Computed values

## tungsten chromium platinum carbide WCr2PtC (space group P4/mmm), in the WCr2PtN lattice
DFT-HSE06 results
electronic density of states near the Fermi level (within about 0.4 eV): 0.382 states/eV per atom
highest spin moment of any atom: 2.315 μ_B

## CuSn2Sb3 (space group Cc), at 1 GPa
N12 results
electronic density of states near the Fermi level (within about 0.4 eV): 0.155 states/eV per atom

## Ti-Co-Ni compound Ti5Co6Ni (space group Immm)
DFT-r2SCAN results
electronic density of states near the Fermi level (within about 0.4 eV): 0.739 states/eV per atom

## tungsten chromium platinum phosphide WCr2PtP (space group P4/mmm)
TM results
electronic density of states near the Fermi level (within about 0.4 eV): 1.105 states/eV per atom
highest spin moment of any atom: 2.064 μ_B

## ordered Sn0.5Ge0.5C5 (space group P3m1)
GFN1-xTB (tight binding) results
electronic density of states near the Fermi level (within about 0.4 eV): 0.202 states/eV per atom
single-crystal elastic constant C11: 666.2 GPa
single-crystal elastic constant C12: 227.5 GPa
single-crystal elastic constant C13: 2.04 GPa
single-crystal elastic constant C33: 111.3 GPa
single-crystal elastic constant C44: -13.46 GPa

## silver aluminum sulfide Ag3AlS4 (space group Fmm2)
HSE12s results
electronic density of states near the Fermi level (within about 0.4 eV): 0.520 states/eV per atom

## vanadium tin selenide V2Sn3Se10 (space group P-3m1)
r²SCAN+D3(BJ) results
electronic density of states near the Fermi level (within about 0.4 eV): 0.369 states/eV per atom
spin polarization near EF: 70.62 %
highest spin moment of any atom: 1.560 μ_B

## copper indium germanide Cu9In2Ge (space group P4/mmm), (110) in-plane biaxial strain of +2%
DFT-PBEsol results
electronic density of states near the Fermi level (within about 0.4 eV): 0.311 states/eV per atom
strain-induced change in total energy: 6.863 meV atom⁻¹
average in-plane normal stress (+ tensile, − compressive): 4.217 GPa

## W2Nb2S7Te (space group P3m1)
DFT (LDA) results
electronic density of states near the Fermi level (within about 0.4 eV): 0.439 states/eV per atom

## niobium tungsten platinum telluride NbWPt2Te8 (space group Pmm2)
r²SCAN+rVV10 results
electronic density of states near the Fermi level (within about 0.4 eV): 0.448 states/eV per atom

## Cu3SbSe4 (space group Pmm2)
DFT-HSE06 results
electronic density of states near the Fermi level (within about 0.4 eV): 0.343 states/eV per atom

## Cu3AsSe4 (space group Pmm2)
DFT-r2SCAN results
electronic density of states near the Fermi level (within about 0.4 eV): 0.518 states/eV per atom
E − E(I-42m ordering): 58.36 meV atom⁻¹

## Ca3V2O7 (space group I4/mmm), on the lattice of Sr3V2O7
SOGGA11 results
electronic density of states near the Fermi level (within about 0.4 eV): 0.365 states/eV per atom
spin polarization near EF: 4.13 %
highest spin moment of any atom: 0.085 μ_B

## gold tin antimonide AuSn2Sb3 (space group Cm)
DFT-HSE06 results
electronic density of states near the Fermi level (within about 0.4 eV): 0.191 states/eV per atom

## Y2AsSb (space group P3m1)
SOGGA results
electronic density of states near the Fermi level (within about 0.4 eV): 0.211 states/eV per atom

## Hf-Ni-Pd-Zn compound Hf4NiPd7Zn4 (space group P-43m), in the Hf4NiPd7Sn4 lattice
DFT-r2SCAN results
electronic density of states near the Fermi level (within about 0.4 eV): 0.571 states/eV per atom

## Hf-Cu-Ga compound HfCuGa (space group Pnma)
rSCAN results
electronic density of states near the Fermi level (within about 0.4 eV): 0.571 states/eV per atom

## Zn7S5Se2 (space group C2/m)
DFT (LDA) results
electronic density of states near the Fermi level (within about 0.4 eV): 0.238 states/eV per atom

## silver gallium ditelluride (space group Amm2)
WC results
electronic density of states near the Fermi level (within about 0.4 eV): 0.282 states/eV per atom

## Ta-W-Al compound Ta3WAl12 (space group Immm), (001) in-plane biaxial strain of +3%
SCAN results
electronic density of states near the Fermi level (within about 0.4 eV): 0.282 states/eV per atom

## Ta-Nb-W-Mo compound TaNbWMo (space group P-43m)
DFT-r2SCAN results
electronic density of states near the Fermi level (within about 0.4 eV): 0.707 states/eV per atom
E − E(F-43m ordering): -2.339 meV atom⁻¹

## Ni-Bi-In compound Ni5BiIn9 (space group P31m)
HSE12s results
electronic density of states near the Fermi level (within about 0.4 eV): 0.308 states/eV per atom

## Ti-V-Mn compound TiVMn4 (space group P-3m1), in the TiNbMn4 lattice
MVS results
electronic density of states near the Fermi level (within about 0.4 eV): 1.409 states/eV per atom

## TaW3Se8 (space group P-6m2), -0.8% biaxial strain in the (0001) plane
rev-vdW-DF2 results
electronic density of states near the Fermi level (within about 0.4 eV): 0.238 states/eV per atom
strain-induced change in total energy: 1.877 meV atom⁻¹
average in-plane normal stress (+ tensile, − compressive): -1.736 GPa

## Mg-Y-Lu-Co compound Mg3Y2Lu2Co2 (space group P2/m)
optPBE-vdW results
electronic density of states near the Fermi level (within about 0.4 eV): 0.891 states/eV per atom

## SnSc6Te4S (space group C2/m), in the Sc6GeTe4S lattice
DFT-r2SCAN results
electronic density of states near the Fermi level (within about 0.4 eV): 0.523 states/eV per atom

## Pt-Ni-Cu compound Pt2NiCu9 (space group Cmmm), (001) in-plane biaxial strain of +3%
DFT-PBEsol results
electronic density of states near the Fermi level (within about 0.4 eV): 0.566 states/eV per atom
strain-induced change in total energy: 7.091 meV atom⁻¹
average in-plane normal stress (+ tensile, − compressive): 2.970 GPa

## MoW2SiC4 (space group P3m1), P3m1 chemical order, 10% hetero-pairs
DFT-HSE06 results
electronic density of states near the Fermi level (within about 0.4 eV): 0.390 states/eV per atom

## LaTeO (space group Cmce), (001) in-plane biaxial strain of +1%
mBEEF results
electronic density of states near the Fermi level (within about 0.4 eV): 0.182 states/eV per atom

## RuTiTaO6 (space group P42nm), -0.5% biaxial strain in the (001) plane
BEEF-vdW results
electronic density of states near the Fermi level (within about 0.4 eV): 0.322 states/eV per atom
spin polarization near EF: -70.26 %
highest spin moment of any atom: 0.777 μ_B

## Nb-Co-Ni-Ta compound Nb2Co8NiTa (space group P3m1)
vdW-DF results
electronic density of states near the Fermi level (within about 0.4 eV): 1.286 states/eV per atom
spin polarization near EF: -5.22 %
highest spin moment of any atom: 0.452 μ_B

## Ta-Ti-W compound TaTiW2 (space group P4/mmm)
DFT (LDA) results
electronic density of states near the Fermi level (within about 0.4 eV): 1.164 states/eV per atom